Calculations on the N interstitial in monoclinic ZrO2 (space group P2_1/c) (spin state with total moment 1 μB for defect charge -2 and 0 μB for defect charge -3) with r2SCAN + one-dimensional multiphonon theory with HSE06 coupling (remark: one charge is never the lowest (negative U); the carrier changes its orbital on the way; other routes probably dominate; such values missed their lab check badly, and real capture can be far faster) yield a direct multiphonon capture cross-section at 300 K (electron capture at charge -2) of 1.5e-21 cm².